DFT results

InGaPAs (P3m1)
functional: GFN1-xTB (tight binding)
remark: without LO-TO splitting
ω$_{max}$(Γ): 320 cm-1